interstitial hydrogen in low-density amorphous InGaZnO4 (5.24 g/cm³) (S8 (168-atom structural model)) was studied in r2SCAN (remark: a learned potential made the glass; not checked against measurements; the RPA puts such levels lower in energy), where its (+1/-1) transition level below the conduction band minimum (most stable site for each charge state, hydride only for charge -1) equals -0.98 eV and its depth of the thermodynamic transition level ε(+1/-1) below the CBM, using the most stable site for each charge equals -0.75 eV.
Sb on B's site beside a vacancy of N in free-standing monolayer h-BN was studied in dielectric-dependent range-separated hybrid r2SCAN (remark: the conduction band edge is a weakly bound state; such values missed their lab check), where its transition level ε(0/+) measured down from the CBM equals 4.97 eV and its transition level ε(-/0) measured down from the CBM equals 2.76 eV.